Simulation summary

OH-terminated α-cristobalite SiO2(101) with 4.9 single Si-OH groups per nm², band of the Si-O stretch of OH bonded to Si (mixed with the motion of the slab's own bonds; one mode per cell) at the reacting site after the step O-H* + SiMe3Cl → O-SiMe2Cl* + CH4, 1.6 nm² supercell by rev-vdW-DF2 (remark: not checked against measurements; the product may have lower forms) -> out-of-plane IR intensity per cell 8.2 km/mol
bare Si(001)-2×1, band of the symmetric C-H stretch of CH3 bonded to Si (one mode per cell) at the reacting site after the step SiH3CH3(g) → SiH2CH3* + H* (at the two atoms of one dimer (bare Si and bare Ge)), 2.4 nm² supercell by GGA-PBEsol (remark: not checked against measurements; the product may have lower forms; rough, from few k-points) -> total in-plane IR intensity per cell (both components added) 2.3 km/mol
β-Si3N4(0001) with 6.0 NH2/nm² and 6.0 NH/nm², band of the N-H stretch of NH bonded to two Si (the higher in wavenumber of 2 such; one mode per cell) at the reacting site after the step N-H* + Hf(OMe)4 → N-Hf(OMe)3* + MeOH, 1.5 nm² supercell by GGA-PBEsol (remark: not checked against measurements; the product may have lower forms) -> out-of-plane IR intensity per cell 4.2 km/mol
(2×1)-reconstructed Ge(100) surface with each dimer atom capped by a single H, band of the rock of CH3 bonded to N (mixed with the N-C stretch of CH2 bonded to C and N; the higher in wavenumber of 2 such; 3 modes per cell) at the reacting site after the step Ge-H* + Hf(NEtMe)4 → Ge-Hf(NEtMe)3* + HNEtMe, 1.3 nm² supercell by GGA-PBEsol (remark: not checked against measurements; the product may have lower forms; rough, from few k-points) -> total in-plane IR intensity per cell (both components added) 260 km/mol